{"formula": "tetragonal strontium titanium oxide", "sg": "I4/mcm", "case": "Mn_Ti, charge 0, spin 3/2, about C1 symmetry, nucleus: Sr with 12 O at 2.67 to 2.88 Å, 3.34 Å from the atom with the most spin, mean of 6 alike", "xc": "HSE06", "remark": "some of the distortion may be the host's own; its structure isn't quite that of the measured centre; the isotropic part lacks core polarization", "isotropic hyperfine interaction constant A_iso for ⁸⁷Sr [MHz]": -0.36, "b(⁸⁷Sr) (hyperfine convention A∥ = a + 2b) [MHz]": -0.09}